rev-vdW-DF2 run on ordered W0.75Mo0.25Se1.5Te0.5 in P-6m2, #187 finished: lattice constant a = 3.360 Å, lattice constant c = 26.65 Å
GGA-PBE run on ordered HfNiSi0.5Ge0.5 in P-4m2, #115 finished: density = 9.685 g/cm³, mean distance to the nearest neighbour = 2.514 Å, mean distance from Si to its 4 nearest neighbours = 2.502 Å, mean distance from Ge to its 4 nearest neighbours = 2.540 Å
DFT-LDA run on Ti8N5 in P-4m2, #115, neutral vacancy on the Ti sublattice (site 3 of 4), supercell size: 26 atoms finished: density of states within about 0.4 eV of the Fermi level = 0.587 states/eV per atom
GGA-PBEsol run on ThSi2-type BaGe2 in I41/amd, (110) surface, 5.0 Å film finished: mean distance to the nearest neighbour = 2.753 Å, distance between the film's outermost nuclei = 3.629 Å, shortest distance between two atoms = 2.413 Å
GGA-PBE run on 2H-AuAlO2 in P6_3/mmc, #194, (10-10) face, 7.6 Å thin film finished: surface energy = 0.8 J/m2
GGA-PBEsol run on CsAgF3 in I4/mcm, #140, (100) face, 6.3 Å thin film finished: density of states within about 0.2 eV of the Fermi level = 0.186 states/eV per atom
GGA-PBEsol run on Li2NbAsO6 in R3, #146, substitutional Hf impurity at the Nb site, 1 out of 4 (remark: doubtful) finished: net spin moment of the cell = 0.998 μB
PET-OMat-S (machine-learned potential) run on Ti3CrN4 in P4/mmm, #123, substitutional Cl impurity at the N site (next to 6 Ti), 1 out of 16 finished: substitution energy = 3.9 eV
GGA-PBE run on MoPt2-type VPt2, (001) face, 8.4 Å thin film finished: work function = 5.2 eV
optB88-vdW run on PbSnSSe in R3m, (11-20) surface, 6.4 Å film finished: ionization potential = 4.6 eV
GGA-PBE run on hcp Co, (0001) face, 9.9 Å thin film finished: density of states within about 0.2 eV of the Fermi level = 0.937 states/eV per atom, spin polarisation near the Fermi level = -67.10 %, largest spin moment on one atom = 1.763 μB
GGA-PBE run on AuCu3-type YIn3 in Pm-3m (remark: doubtful) finished: mean Fermi velocity = 6.621 10⁵ m/s
r²SCAN run on ferroelectric orthorhombic ZrO2, substitutional N impurity at the O site (3-fold site), 1 out of 16 (remark: doubtful: two programs disagree under PBEsol) finished: largest spin moment on one atom = 0.649 μB
HSE run on MgCdZn2O4 in P3m1, (11-20) surface, 8.4 Å film finished: theoretical band gap = 2.7 eV
GGA-PBEsol run on Si2GeP3, 2D sheet finished: theoretical band gap = 1.7 eV
rVV10 run on HfZr2S2Se2Te2 in C2, #5, substitutional Sb impurity at the Zr site (site 1 of 2), 1 out of 6 finished: density of states within about 0.4 eV of the Fermi level = 0.239 states/eV per atom
DFT-LDA run on TaWSe2Te2 in P3m1, #156 (remark: doubtful: the average over energy may be far from the value at the Fermi level itself, and can even change the other way) finished: density of states within about 0.4 eV of the Fermi level = 0.420 states/eV per atom
GGA-PBEsol run on SnGe2 in C2/m, #12, (100) face, 18.9 Å thick hydrogen-passivated film (remark: doubtful) finished: work function = 4.2 eV
r²SCAN run on half-Heusler LiMgP in F-43m, Se substituting for P, 1 in 16 finished: lattice constant a = 5.986 Å, mean distance from the doped site to its 8 nearest neighbours = 2.728 Å, change in volume per atom = 0.463 %
GGA-PBEsol run on BiSbTe3 in P2_1/m, #11 (remark: doubtful: the gap is so narrow that the bands may be crossed or inverted) finished: theoretical smallest direct gap = 0.026 eV
r²SCAN run on MgSi in P-1, (010) surface, 11.5 Å film finished: surface energy = 0.8 J/m2
GGA-PBEsol run on RuGe2 in Fm-3m, #225, (111) face, 16.9 Å thin film finished: surface energy = 0.8 J/m2
r2SCAN+rVV10 run on Ge2As2Te5 in P-3m1, #164, neutral Te-on-Ge antisite defect, 36-atom host supercell, chemical potentials taken from the elemental phases (remark: doubtful: it includes the strain energy of another functional's geometry) finished: formation energy = 0.8 eV
GGA-PBE run on BaCuCoAs2 in I-4m2 finished: density of states within about 0.2 eV of the Fermi level = 0.829 states/eV per atom, spin polarisation near the Fermi level = -21.51 %, largest spin moment on one atom = 0.649 μB
GGA-PBE run on ordered CuIn0.5Al0.5O2 in C2/m, #12 (remark: doubtful) finished: hole mass (harmonic mean over directions) = 3.056 m_e
r2SCAN+SOC run on Th2SbN2 in I4/mmm, In substituting for Sb, under -2% of biaxial strain in the (001) plane, 1 in 5 (remark: doubtful: it includes the strain energy of another functional's geometry) finished: substitution energy = 1.2 eV
DFT-LDA run on ordered HgS0.5Te0.5 in P6_3mc, #186, neutral vacancy on the Hg sublattice (next to 1 S and 3 Te), 32-atom host supercell, chemical potentials taken from the elemental phases (remark: doubtful: it includes the strain energy of another functional's geometry) finished: formation energy = 1.5 eV
DFT-LDA run on Pt2Mo-type VNi2, (010) face, 3.5 Å thin film finished: work function = 4.6 eV
GGA-PBEsol run on SnSi2CGe2 in P3m1, #156, (11-20) face, 3.8 Å thin film finished: surface energy = 0.9 J/m2
rSCAN run on CsGeBr2Cl in Cm, (010) surface, 12.0 Å film finished: electron affinity = 3.1 eV
rVV10 run on SnO in Pnma finished: lattice constant a = 11.82 Å, lattice constant b = 3.427 Å, lattice constant c = 3.909 Å, density = 5.648 g/cm³, mean distance to the nearest neighbour = 2.163 Å, mean spacing of the layers = 5.912 Å [observed: SnO (tetragonal, P4/nmm): density = 6.446 g/cm³]
GGA-PBEsol run on YAl2N3 in Cmc21, (110) surface, 10.0 Å film finished: mean distance to the nearest neighbour = 1.922 Å, distance between the film's outermost nuclei = 8.431 Å, shortest distance between two atoms = 1.811 Å